First-principles data

- VNbC₂ (C2/m, no. 12): DFT (PBEsol) average distance between V and its 6 nearest neighbours 2.112 angstrom
- TaNbV₂O₈ (P1̄, no. 2): DFT (PBE) average distance between V and its 6 nearest neighbours 2.020 angstrom
- TaVNb₂O₁₀ (P1, no. 1): DFT (PBE) average distance between V and its 6 nearest neighbours 1.939 angstrom